Simulation summary

At the LDA level, SrRu2SiAs in I4mm shows a DOS near E_F (about ±0.4 eV) of 0.461 states/eV per atom.
According to PBEsol, rhombohedral Ga4Al3NP6 in R3m has a lowest zone-center optical phonon frequency (negative if imaginary) of 44.10 cm⁻¹.
According to r2SCAN, orthorhombic B3P2Sb in Imm2 (pressure: 4 GPa) has a cell volume per atom of 13 Å^3/atom.
According to LDA, trigonal Na2PdC2 in P-3m1 (uniaxially strained by -1.2% along [0001]) has a strain-induced change in total energy of 3.168 meV atom⁻¹ and an axial stress under uniaxial loading (tensile positive) of -5.052 GPa.